| crystal | case | theory | remark | result |
|---|---|---|---|---|
| fluorinated β-Ga2O3(010) with 11.6 F/nm² | ligand transfer F* + GeCl4 → Cl* + GeFCl3, which hands Cl to a top Ga atom (originally bonded to 3 F and 2 O), surface area of 1.37 nm² per cell | r2SCAN+rVV10 | the surface is metastable, as it has a lower form | Bader charge of the reacting Ga atom at the transition state 2.05 e; Bader charge of the reacting F atom at the transition state -0.74 e; Bader charge of the reacting Ge atom at the transition state 2.06 e; Bader charge of the reacting Cl atom at the transition state -0.52 e |
| otherwise clean GaN(10-10) surface | reaction In(CH3)2* → InCH3* + CH3* (decomposition of an adsorbed fragment; the group's CH3 moves to a surface Ga atom that is three or more bonds from its site, and its In atom bonds to a surface N atom that is two bonds from its site) at two bonded surface atoms (Ga-H and N-In(CH3)2), A = 1.32 nm² per surface cell | r2SCAN+rVV10 | the surface rearranged as it relaxed | Bader charge of the reacting Ga atom at the transition state 1.62 e; Bader charge of the reacting N atom at the transition state -1.66 e; Bader charge of the reacting In atom at the transition state 1.41 e; Bader charge of the reacting C atom at the transition state -0.50 e |